Simulation summary

amorphous SiO2 surface with OSiMe3 and OH coverages of 2.1 and 2.1 nm⁻², respectively, etch step (*O)3Si(OSi(CH3)3) + HF(g) + HF(g) → (*O)2SiF(OSi(CH3)3) + *OH + HF(g) (HF breaking the Si-O back bond, with a second HF as the proton's relay), reaction site: Si, initial bonds to O: 1.60, 1.60, 1.66 and 1.66 Å, bond broken: 1.66 Å, cell area: 1.45 nm²
functional: HSE06-D3(BJ)//r2SCAN+rVV10 with a ωB97M-V cluster correction
remark: not checked against measurements; one patch of a glass that a learned potential made; one site of one small amorphous model; the reference surface relaxed to a lower form
co-adsorption energy of both molecules before reaction (negative if bound): -0.89 eV
reaction energy (from the separated reactants to the separated products): -0.78 eV
reaction energy (from the separated reactants to the adsorbed products, before desorption): -1.30 eV

β-Si3N4(0001) with 6.0 OH and 6.0 NH per nm², etch step (*N)2(*NH)Si(OH) + HF(g) + NH3(g) → (*N)2(*NH)SiF + H2O(g) + NH3(g) (HF replacing OH, with NH3 as the proton's relay), 1.50 nm² cell
functional: HSE06-D3(BJ)//r2SCAN+rVV10 with a ωB97M-V cluster correction
remark: not checked against measurements; a proton is already shared or passed in the adsorbed state; the surface is metastable, as it has a lower form
co-adsorption energy of both molecules before reaction (negative if bound): -1.35 eV

Ge(110) surface with each topmost Ge atom bonded to one H atom, etch step (*Ge)(*GeH)2Ge(OH) + H2O(g) + NH3(g) → (*GeH)2Ge(OH)2 + *GeH + NH3(g) (H2O breaking the Ge-Ge back bond, with NH3 as the proton's relay), cell area 1.36 nm²
functional: r2SCAN+rVV10
remark: not checked against measurements
co-adsorption energy of both molecules before reaction (negative if bound): -0.90 eV
reaction energy (from the separated reactants to the separated products): 0.30 eV
reaction energy (from the separated reactants to the adsorbed products, before desorption): 0.12 eV
desorption energy of the gaseous product: 0.18 eV

Si0.5Ge0.5(100) with each Si–Ge dimer capped by OH at Si and H at Ge, alternating sides along the row, etch step (*GeH)(*Si)2Si(OH) + HF(g) + HF(g) → (*GeH)(*Si)2SiF + HF(g) + H2O(g) (HF replacing OH, with a second HF as the proton's relay), Si site, nearest neighbors before the step: O 1.66 Å, Si 2.35 Å, Si 2.36 Å, Ge 2.47 Å, bond broken: 1.66 Å, cell area: 1.22 nm²
functional: RPBE//r2SCAN+rVV10
remark: not checked against measurements; one random arrangement of the alloy
co-adsorption energy of both molecules before reaction (negative if bound): -0.68 eV
reaction energy (from the separated reactants to the separated products): -0.45 eV
reaction energy (from the separated reactants to the adsorbed products, before desorption): -0.61 eV
desorption energy of both gaseous products: 0.16 eV